Calculated properties

GW (G0W0 from HSE06) run on monoclinic Al2GaIn3Sb6 (Cm, #8), Cm site ordering, fraction of unlike pairs = 67% finished: computed energy band gap = 1.05 eV
PBEsol run on hexagonal Ir7Pd2 (P-62m, #189), lattice fixed to that of Ni7Pd2 finished: average distance from each atom to its closest neighbor = 2.447 Å, mean radius of the first coordination shell around the iridium site = 2.558 Å
HISS run on monoclinic Co6Cu2IrRu6 (Cm, #8), +1.6% [001] uniaxial strain, lateral dimensions fixed (remark: not the ground state) finished: computed energy band gap = 0.00 eV
WC run on rhombohedral CoFe4In2 (R-3m, #166) finished: net magnetization = 1.43 Bohr magnetons per atom
rVV10 run on trigonal HfPt2Se3Te3 (P3m1, #156) finished: E_f = -0.47 eV per atom
PBEsol run on tetragonal RuTaW6 (P4/mmm, #123) finished: K_0 = 306 GPa
HSE06 run on monoclinic Al2As3In (Cm, #8), Imm2 atomic arrangement finished: mean atomic volume = 24.5 Å³ per atom
r2SCAN run on Cs4RbAuO2S (P4/mmm) finished: G_Hill = 8.85 GPa, Young's modulus (Voigt–Reuss–Hill average) = 23.48 GPa, elastic constant C11 = 39.61 GPa, elastic constant C12 = 9.03 GPa, elastic constant C13 = 13.54 GPa
WC run on Cs3InF6 (Fm-3m) finished: computed direct band gap = 5.702 eV
HSEsol run on rhombohedral CdCr2O6V (R3, #146), +3% [11-20] uniaxial strain, lateral dimensions fixed finished: computed energy band gap = 2.25 eV
r2SCAN run on rhombohedral hexalithium uranate (R-3m, #166), ε_biax = +3% in the (0001) plane, all other strains zero finished: static dielectric constant ε_0 = 7.3
PET-OMat-S (machine-learned potential) run on orthorhombic AuTi2V (Ama2, #40) finished: K_0 = 142 GPa
PBEsol run on K2VI5Br (I4mm) finished: mean atomic volume = 35.4 Å³ per atom
LDA run on MnPt2Sb (Fm-3m) finished: computed energy band gap = 0.00 eV
HSE06 run on tetragonal Ba4BiBrTe2 (I4/mmm, #139) finished: computed direct band gap = 1.139 eV, G_Hill = 15.79 GPa, Young's modulus (Voigt–Reuss–Hill average) = 39.51 GPa, elastic constant C11 = 67.04 GPa, elastic constant C12 = 8.59 GPa, elastic constant C13 = 8.77 GPa
PBE0 run on Ga7AlSe5S3 (P3m1), +2.25% biaxial strain in the (0001) plane finished: computed energy band gap = 2.32 eV
r2SCAN+rVV10 run on orthorhombic Nb4Pt3Rh (Pmmm, #47) finished: E_f = -0.67 eV per atom
PBEsol run on rutile titanium dioxide finished: total-energy difference E − E_P63/mmc = -104.1 meV/atom
MACE-MPA-0 (machine-learned potential) run on Zr3AlN (Cmcm), +1.5% uniaxial strain along [001] finished: mean atomic volume = 17.4 Å³ per atom
PBEsol run on Mo6Pt7 (R-3m) finished: mean atomic volume = 15.5 Å³ per atom
PET-MAD-S 1.6 (machine-learned potential) run on triclinic CN3Nb4Ru4 (P-1, #2) finished: mean atomic volume = 12.1 Å³ per atom
PBEsol run on trigonal Co2La6Pd (P-31m, #162), P-31m site ordering, fraction of unlike pairs = 67% finished: mean atomic volume = 30.2 Å³ per atom
r2SCAN run on triclinic tungsten trioxide (P-1, #2) finished: orientationally averaged effective hole mass (harmonic average) = 2.021 m₀
HISS run on Ni3Sb2 (Ibam), +2% biaxial strain in the (001) plane finished: computed energy band gap = 0.00 eV